First-principles data

VCr3B2 (Fmm2)
functional: LAK
remark: doubtful: it includes the strain energy of another functional's geometry
E_mix (ref. Cr2B and V2B, both I4/mcm): -1.662 meV/atom